Calculations on tetragonal BeInAlTe4 (No. 82) with HSE06 yield a computed band gap of 1.74 eV.